{"compound": "Ir(acac)3 adsorbed on Ir(111) precovered with 3.1 C2H5 per nm²", "system": "1.61 nm² cell, acac: acetylacetonate", "method": "rev-vdW-DF2", "minimum adsorbate–surface C–Ir distance [Å]": 2.14, "minimum adsorbate–surface O–Ir distance [Å]": 2.15, "largest C-C bond length inside the adsorbate [Å]": 1.52, "longest Ir–O bond in the adsorbed species [Å]": 2.08, "longest C–O bond in the adsorbed species [Å]": 1.44}